Simulation summary

crystal; system; theory; remark; result
diamond (C); substitutional Mg neighboring substitutional S, charge state -2; r2SCAN; "such values missed their lab check; one k-point can split like atoms by about 0.3 eV"; "C 1s binding energy shift relative to defect-free bulk in the initial-state approximation (single atom 1.5 Å from the defect centre) -5.71 eV; mean initial-state C 1s binding energy shift of 2 atoms at 1.9 Å from the defect centre, relative to the pristine crystal -4.20 eV; mean initial-state C 1s binding energy shift of 2 atoms at 2.4 Å from the defect centre, relative to the pristine crystal -1.99 eV; mean initial-state C 1s binding energy shift of 2 atoms at 2.5 Å from the defect centre, relative to the pristine crystal -1.40 eV; initial-state C 1s BE shift vs. pristine bulk (one atom at 2.6 Å from the defect center, lower-valued of 2 distinct environments there) -2.83 eV; initial-state C 1s core-level binding energy shift relative to the pristine crystal for an atom 2.6 Å from the defect center (higher value of 2 inequivalent site types at that distance) -1.70 eV"
4H-SiC; Ga on the Si site neighboring a C vacancy defect, 4H polytype, -1 charge state, at the C site with 4 Si neighbors at 1.89 Å and the Si site with 4 C neighbors at 1.89–1.90 Å; r2SCAN; such values missed their lab check; "initial-state C 1s core-level binding energy shift relative to the pristine crystal, averaged over 2 atoms at 2.5 Å from the defect center (lower value of 2 inequivalent site types at that distance) -0.75 eV; initial-state C 1s core-level binding energy shift relative to the pristine crystal for an atom 2.5 Å from the defect center (higher value of 2 inequivalent site types at that distance) -0.45 eV; initial-state C 1s BE shift vs. pristine bulk (one atom at 3.1 Å from the defect center, lower-valued of 2 distinct environments there) 0.00 eV; initial-state C 1s core-level binding energy shift relative to the pristine crystal for an atom 3.1 Å from the defect center (higher value of 2 inequivalent site types at that distance) 0.06 eV; mean initial-state C 1s binding energy shift of 2 atoms at 3.3 Å from the defect centre, relative to the pristine crystal -0.46 eV; C 1s binding energy shift relative to defect-free bulk in the initial-state approximation (single atom 3.7 Å from the defect centre) -0.01 eV"